Calculated properties

compound & system & functional & remark & ΔE$_{rxn}$ (separated reactants → separated products) [eV] \\
\hline
a-HfO$_2$ slab with 6.7 surface OH per nm² & reaction O-H* + HfCl4 → O-HfCl3* + HCl at a full inhibitor layer of 1,2,4-triazole (bound by triazole + OH* → C2H2N3* + H2O; 4.2 per nm²), 1.19 nm² periodic slab model & HSE06-D3(BJ)//r2SCAN+rVV10 & not checked against measurements; one patch of a glass that a learned potential made & 0.90 \\